DFT results

With WC, we obtain for rhombohedral MnCo (space group R$\bar{3}$m) (remark: not the ground state; doubtful) a calculated band gap E$_{g}$ of 0.00 eV. With HSE06, we obtain for YSc2Al2N5 (space group R3m) a calculated band gap E$_{g}$ of 1.17 eV. Calculations on trigonal CuAuInSn$_{2}$ (space group P3m1) with PBEsol yield a calculated band gap E$_{g}$ of 0.00 eV. Calculations on trigonal MgCd$_{4}$Zn$_{3}$S$_{8}$ (space group P3m1) (+1.6% uniaxial strain along [0001]) with HSE06 yield a calculated band gap E$_{g}$ of 2.30 eV. Calculations on monoclinic C$_{12}$H$_{20}$CoN$_{2}$O$_{12}$ (space group C2/m) (at 2 GPa) with PBEsol+DMFT yield a calculated band gap E$_{g}$ of 2.11 eV. With rev-vdW-DF2, we obtain for ZrP2O6H2 (space group P-3m1) (+0.8% biaxial strain in the (0001) plane) a calculated band gap E$_{g}$ of 4.15 eV. With LDA, we obtain for Be2Ge2P3Sb (space group C2) (on the lattice of Be2Ge2P3As) (remark: doubtful: the gap is so narrow that the bands may be crossed or inverted) a calculated band gap E$_{g}$ of 0.13 eV. Calculations on hexagonal PtZn$_{2}$Al (space group P6$_{3}$/mmc) with OFR2 yield a calculated band gap E$_{g}$ of 0.00 eV. Calculations on orthorhombic BaSrMg$_{2}$In$_{6}$ (space group C222) (-4.5% biaxial strain in the (001) plane) with PBEsol yield a calculated band gap E$_{g}$ of 0.00 eV. Calculations on RaSr2Pb6As6 (space group P-31m) with r2SCAN0 yield a calculated band gap E$_{g}$ of 1.17 eV. With N12, we obtain for cubic W$_{3}$Pb (space group Pm$\bar{3}$n) a calculated band gap E$_{g}$ of 0.00 eV. Calculations on triclinic C$_{30}$H$_{15}$IN$_{9}$ (space group P1) (at 4 GPa) with rVV10 yield a calculated band gap E$_{g}$ of 0.00 eV. With PBEsol+DMFT, we obtain for tetragonal CuC$_{4}$N$_{6}$ (space group P4$_{2}$/mnm) a calculated band gap E$_{g}$ of 2.17 eV. With evGW0@r2SCAN, we obtain for rhombohedral InGa$_{3}$BP$_{5}$ (space group R3m) (-0.75% biaxial strain in the (11-20) plane) a calculated band gap E$_{g}$ of 0.97 eV. With PBEsol, we obtain for orthorhombic Ta$_{5}$VCoSb (space group Pmm2) a calculated band gap E$_{g}$ of 0.00 eV. Calculations on tetragonal Ta$_{6}$VCrMn$_{8}$ (space group I4/mmm) with LDA yield a calculated band gap E$_{g}$ of 0.00 eV. Calculations on monoclinic Hf$_{7}$Ga$_{2}$O$_{6}$ (space group C2/m) with HSE06 yield a calculated band gap E$_{g}$ of 0.00 eV. In the lab, unstrained CrB2 (P6/mmm) shows a band gap of 0 eV (a metal, no gap). Calculations on AlB2-type CrB$_{2}$ (space group P6/mmm) (+2% biaxial strain in the (0001) plane) with HSE06 yield a calculated band gap E$_{g}$ of 0.00 eV. With HSE06, we obtain for hexagonal HfZrCu$_{2}$Ga$_{2}$ (space group P$\bar{6}$m2) (P-6m2 order with 25% unlike pairs) a calculated band gap E$_{g}$ of 0.00 eV. Calculations on trigonal HfZr$_{2}$S$_{6}$ (space group P$\bar{3}$1m) (on the lattice of HfTi2S6) with PBE0 yield a calculated band gap E$_{g}$ of 1.79 eV. With HSE06, we obtain for orthorhombic Sc$_{2}$MnTeO$_{8}$ (space group Cmmm) (spins ferromagnetic) a calculated band gap E$_{g}$ of 2.10 eV. Experiment gives unstrained ZnS (zincblende, F-43m) a band gap of 3.7 eV (300 K). With GW (G₀W₀@r2SCAN), we obtain for ZnS (space group P3m1) (+2% biaxial strain in the (10-10) plane, other dimensions held) a calculated band gap E$_{g}$ of 3.35 eV. With HISS, we obtain for monoclinic HfZr$_{2}$S$_{2}$Te$_{3}$Se (space group Cm) (Cm order with 38% unlike pairs) (remark: doubtful) a calculated band gap E$_{g}$ of 0.43 eV. With HSE06, we obtain for BaPb2Te3 (space group P-3m1) (+1% biaxial strain in the (0001) plane, other dimensions held) a calculated band gap E$_{g}$ of 1.79 eV.